Formula & Symmetry & Case & Functional & Remark & Result \\
\hline
cobalt palladium arsenide (CoPdAs) & F$\bar{4}$3m & - & PET-OMat-S (machine-learned potential) & - & ΔH$_f$ -0.13 eV atom⁻¹ \\
strontium bismuth titanium oxide (SrBi$_2$TiO$_6$) & R3 & at 6 GPa & SG4 & - & harmonic mean of the directional hole effective masses 2.570 m0 \\
InB3NP3 & Pm & at 12 GPa & HSE06 hybrid DFT & - & average DOS within approximately ±0.2 eV of the Fermi level 0.154 states/eV per atom \\
calcium silver germanide (CaAg$_6$Ge$_2$) & P4/mmm & -2% biaxial strain in the (001) plane & r2SCAN meta-GGA & doubtful: the k-mesh, or the interpolation on it, may be too coarse & minimum first-shell coordination distance d$_{min}$ of Ag 2.619 Å \\
Ag4NpO5 & I4/m & - & r2SCAN meta-GGA & - & lowest zone-centre optic mode frequency (negative when imaginary) 53.09 cm^-1 \\
Zr4N & Pm-3m & - & DFT (PBEsol) & - & ΔH$_f$ -0.82 eV atom⁻¹ \\
Ge5Se2I6 & C2/m & - & DFT-LDA & doubtful: it includes the strain energy of another functional's geometry & ΔH$_f$ -0.55 eV atom⁻¹ \\
palladium nickel boride (PdNi$_3$B$_2$) & Fmm2 & +2% uniaxial strain along [100], other dimensions held & DFT-LDA & - & average DOS within approximately ±0.2 eV of the Fermi level 0.574 states/eV per atom \\
GeMgSe2 & Cmc21 & - & TM & doubtful: the gap is so narrow that the bands may be inverted & conduction-band effective mass 0.14 m0 \\
Ni-Cu-In-Sn compound Ni$_2$Cu$_2$InSn & P$\bar{6}$m2 & - & r2SCAN meta-GGA & - & atomic volume 14.2 Å3/atom \\
tetragonal WBaO$_4$ & - & started as I41/a & r2SCAN meta-GGA & - & G$_H$ 26.13 GPa; polycrystalline Young's modulus (Hill) 68.95 GPa; c$_{11}$ 99.30 GPa; c$_{12}$ 58.30 GPa; c$_{13}$ 44.25 GPa \\
cesium lithium zinc telluride (CsLiZnTe$_2$) & I$\bar{4}$m2 & - & PET-OMAD-S (machine-learned potential) & without LO-TO splitting & top zone-centre optical mode 333 cm^-1 \\
potassium barium tin iodide (K$_2$BaSnI$_6$) & R3 & at 2 GPa & HSE06 hybrid DFT & doubtful & harmonic mean of the directional hole effective masses 1.947 m0 \\
Ag2CdSiSe2Te2 & Pm & - & DFT (PBEsol) & - & energy relative to the ordered Fmm2 structure -1.358 meV atom⁻¹ \\
Cu-Ru-Ni-Al compound Cu$_4$Ru$_2$NiAl$_9$ & P4mm & - & PET-OMat-S (machine-learned potential) & without LO-TO splitting & top zone-centre optical mode 366 cm^-1 \\
InSbS$_2$ & C2/m & - & r2SCAN meta-GGA & - & conduction-band effective mass 0.18 m0 \\
Fe-Ir-Zn compound FeIr$_2$Zn & R$\bar{3}$m & spins parallel & DFT (PBEsol) & - & average DOS within approximately ±0.4 eV of the Fermi level 0.826 states/eV per atom; spin polarisation near the Fermi level 4.06 %; largest on-site spin moment 2.477 Bohr magnetons \\
anti-La2O3-type Mg$_3$N$_2$ & - & +1.5% biaxial strain in the (11-20) plane & r2SCAN meta-GGA & - & conduction-band effective mass 0.20 m0 \\
Cu4AgSn & C2 & - & MACE-MPA-0 (machine-learned potential) & without LO-TO splitting & top zone-centre optical mode 197 cm^-1 \\
ordered SnS$_{0.5}$Se$_{0.125}$Te$_{0.375}$ & C2/m & -2% uniaxial strain along [001] & DFT (PBEsol) & - & atomic volume 26.4 Å3/atom \\
lanthanum indium calcium telluride (LaInCaTe$_3$) & Cmcm & - & CAM-B3LYP & - & calculated lowest direct band-gap energy E$_{dir}$ 4.787 eV \\
C$_5$H$_{12}$Cl$_2$N$_4$OZn & P$\bar{1}$ & at 1.5 GPa & r²SCAN+D3(BJ) & doubtful: two programs disagree under rVV10 & harmonic mean of the directional hole effective masses 4.612 m0 \\
C$_7$H$_5$F$_2$NO & P2$_1$ & at 2 GPa & DD-r²SCANH & - & calculated band gap E$_g$ 6.13 eV \\
Zr5SnN8 & F-43m & - & r2SCAN meta-GGA & - & G$_H$ 97.89 GPa; polycrystalline Young's modulus (Hill) 254.1 GPa; c$_{11}$ 310.4 GPa; c$_{12}$ 159.2 GPa; c$_{44}$ 116.4 GPa \\